First-principles data

monoclinic Sc6AsS3 in P2_1/m, No. 11 by r2SCAN, with faces that a learned potential relaxed and DFT didn't => formation energy of a 5 nm nanoparticle from MLIP-relaxed slabs (no DFT relaxation) -1.382 eV atom⁻¹
tetragonal Ti2SnO6 in P4_2/mnm, No. 136 by HSE06 => computed Eg 3.28 eV